Computed values

| crystal | space group | case | functional | cell volume per atom [Å³ per atom] |
|---|---|---|---|---|
| tetragonal Co5Pd | P4/mmm | - | EAM (force field) | 11.9 |
| tetragonal Co3CuAl4 | P4/mmm | uniaxial strain ∥ [100]: +1.2% | DFT (PBEsol) | 11.7 |
| AgCuSnTe3 | P21/m | -0.8% uniaxial strain along [100] | DFT (r2SCAN) | 26.4 |
| Ga2Zr6SO | Fm-3m | - | DFT (PBEsol) | 18.9 |
| tetragonal WPd7 | I4/mmm | at 3 GPa | DFT (r2SCAN) | 14.8 |
| Cr2TiVN4 | Cm | - | DFT (PBEsol) | 8.6 |
| hexagonal MoNi7 | P-6m2 | biaxially strained by +1% in the (0001) plane | PET-OMat-S (machine-learned potential) | 11.4 |
| Hf2Zr3Se4Te6 | Cm | -3% uniaxial strain along [100] | r²SCAN+D3(BJ) | 28.5 |